Simulation summary

Calculations on F4MnSr [I4/mcm] with r2SCAN+U shifted to the HSE06 gap yield a zero-frequency electronic refractive index of 1.49, an optical dielectric constant of 2.21, a n(589 nm) of 1.50, a birefringence Δn at long wavelengths of 0.002, an optical anisotropy Δn (589 nm) of 0.002 and a constringence of 83.